Compound	Space group	Case	Functional	Result
TiGe2O6	C2/c	(100) surface	DFT (r2SCAN)	γ_surf 0.66 J/m^2
CaNiMoO6	P-1	-	r²SCAN+U	formation enthalpy -2.00 eV per atom
CrAl4Cu8GeO14	Cm, No. 8	-	r²SCAN+U	density ρ 5.51 g/cc
CaBa3GeN4	P-62c, No. 190	-	DFT (r2SCAN)	V/N 23.7 Å3/atom